First-principles data

| Crystal | System | Method | Remark | Ruthenium–hydrogen bond length [Å] | d_min(Ru–Ru) [Å] | Longest Ru–Ru bond length [Å] |
|---|---|---|---|---|---|---|
| O-precovered Ru(0001) (0.25 ML, hcp sites, 2×2) | surface Ru atom (bonded to H and 9 Ru; 1.2 Å below the adsorbate-free surface's top heavy atom) beside reacted Sn(NMe2)4 (split into C6H18N3Sn (on Ru) and C2H6N (on Ru)), coverage 0.99 per nm² | r²SCAN+rVV10 | other products may be lower | 1.98 | 2.57 | 2.71 |